1. Pd/Rh(110) (single adatom): PBEsol shortest distance to an Rh atom at the transition state of the lowest-barrier hop 2.47 Å, adatom height at the transition state of the easiest hop, relative to the clean surface's outermost atom 1.39 Å, QTAIM (Bader) charge at the saddle point of the lowest-barrier hop -0.07 e, unsigned Hirshfeld spin moment of the adatom in the transition state for the easiest hop 0.00 Bohr magnetons